Q: What does ωB97X-D3(BJ) give for the gas-phase ligand-exchange TS for RuF5 + SiH2I2 → RuF4I + SiH2FI (quartet path, step 3 of 3)?
A: The d(Si–F) for the bond formed by the reaction is 1.66 Å and the Si-F MBO (bond formed on reaction) is 0.81.

Task: estimate the ωB97X-D3(BJ) result for the gas-phase RuF5···SiH(CH3)3 adduct formed prior to ligand exchange to RuHF4 and SiF(CH3)3 (quartet).
Answer: d(Si–F) for the bond formed by the reaction 3.01 Å and Si-F MBO (bond formed on reaction) 0.00